Computed values

Calculations on Si-site Sb at the coincidence heterointerface of CoSi<sub>2</sub>(111) (Si termination) with TaN(0001) (WC prototype, Ta termination) (solute on an Si site 2.4 Å from the interface, one per 0.86 nm², 7:12 cell match, 10.9° rotation, TaN strain -2.2% and -2.2%) with r²SCAN (remark: not checked against measurements; an idealized interface, with no sites tried inside the TaN) yield an E<sub>seg</sub> relative to a substitutional site in bulk CoSi<sub>2</sub> (negative if bound) of -0.17 eV. Calculations on a short-circuited Ru(0001)/HfO<sub>2</sub>(100)/Ru(0001) capacitor with a tetragonal (P42/nmc) film (8 cation planes thick, clamped to the polar phase's lattice, pseudocubic indices, fourfold axis in the plane along the polar phase's long axis, hcp Ru strained to fit the film, abrupt single-domain model) with PBEsol with a finer k-mesh on r2SCAN+rVV10 geometries (remark: not checked against measurements; the electrode is strained by up to 6.4%; the film's middle turned polar) yield an energy difference ΔE with respect to the equivalent polar-film capacitor of 65 meV per formula unit. With DD-RSH-CAM, we obtain for a Ni interstitial in cubic yttrium oxide (remark: a lower state may be missing; less sure for a partly filled d or f shell; a charge may not be stable; the host's gap may be too wide; this method missed its lab check) a (+1/0) level relative to the valence band maximum of 6.02 eV and a (+1/0) level's depth below the conduction band minimum of 1.06 eV. Calculations on an As atom occupying an O lattice site in corundum-type gallium oxide (charge state +5, off-site As (interstitial–vacancy-like), free-carrier scattering neglected, defect concentration 1×10²⁰ cm⁻³, directionally averaged) with PBEsol (partly with r2SCAN force constants) + T-matrix and Boltzmann transport (remark: the same calculation in r2SCAN missed its lab check on dopants that give free carriers; the defect's scattering is probably a little low) yield a lattice thermal conductivity κ<sub>L</sub> at 200 K of 11.1 W m⁻¹ K⁻¹, a lattice thermal conductivity κ<sub>L</sub> at 400 K of 6.90 W m⁻¹ K⁻¹ and a lattice thermal conductivity κ<sub>L</sub> at 600 K of 5.19 W m⁻¹ K⁻¹.